WC gives a neutral Hf interstitial in BaHfAs2 [P63/mmc] (32-atom cell, from the pure elements) (remark: doubtful: it includes the strain energy of another functional's geometry) a formation enthalpy of 1.38 eV. r²SCAN predicts that Mo substituting for Ta in rhombohedral TaBi2NaO6 [R3] (site fraction 1/4) (remark: doubtful: differences from other cells or methods may come from unequal k-meshes, smearings or other settings) has a maximum local spin moment of 0.505 Bohr magnetons.